Crystal, Space group, Case, Functional, Result
CaY2Zn2, -, "(100) film, about 12 Å thick (on the ordered crystal's own axes), with Er for the outermost Y", DFT (PBEsol), average nearest-neighbor distance 2.921 Å; thickness between the outermost atoms 10.26 Å; nearest-neighbor distance between a substituted site and the rest of the film 2.918 Å
Mg2Cd2HgTe5, #44, "(1 0 0) surface, 6.9 Å thick", HSE06 hybrid DFT, average nearest-neighbor distance 2.768 Å; film thickness (nucleus to nucleus) 5.057 Å; minimum interatomic distance 2.732 Å